Q: What does r2SCAN give for SnGeSi2O8 (C2/m) (remark: without LO-TO splitting)?
A: The top optical phonon is 879 cm-1.

Q: What does r2SCAN give for La3CuGe3 (Imm2) (-1% biaxial strain in the (001) plane) (remark: without LO-TO splitting)?
A: The top optical phonon is 236 cm-1.

Task: estimate the r2SCAN result for SrAg2Ga (R-3m) (uniaxial strain ∥ [1-100]: -0.8%) (remark: without LO-TO splitting).
Answer: top optical phonon 171 cm-1

Task: estimate the LDA result for RbLiHgF6 (P312) (on the lattice of KLiHgF6) (remark: without LO-TO splitting).
Answer: top optical phonon 484 cm-1

Q: What does MACE-MPA-0 (machine-learned potential) give for La2Zn2I (P-6m2) (remark: without LO-TO splitting)?
A: The top optical phonon is 161 cm-1.

Task: estimate the HSE06 result for Li3Zn (I4/mmm) (keeping the Pd3Zn lattice) (remark: without LO-TO splitting).
Answer: top optical phonon 440 cm-1

Q: What does PBEsol give for InGaZnO4 (R3m) (+1% uniaxial strain along [0001]) (remark: without LO-TO splitting)?
A: The top optical phonon is 616 cm-1.

Task: estimate the vdW-DF3-opt1 result for Ca2PdO4 (Cmmm) (remark: without LO-TO splitting).
Answer: top optical phonon 521 cm-1

Task: estimate the PBEsol result for Na2NiZnO4 (P2/m) (uniaxial strain ∥ [100]: -2.4%) (remark: without LO-TO splitting).
Answer: top optical phonon 533 cm-1

Task: estimate the LDA result for Ir4NiAu (P4/mmm) (remark: without LO-TO splitting).
Answer: top optical phonon 253 cm-1

Task: estimate the r2SCAN result for CsSrCO3F (P-6m2) (+1.5% biaxial strain in the (11-20) plane, other dimensions held) (remark: without LO-TO splitting).
Answer: top optical phonon 1442 cm-1

Q: What does MACE-MPA-0 (machine-learned potential) give for CuCoP (F-43m) (remark: without LO-TO splitting)?
A: The top optical phonon is 328 cm-1.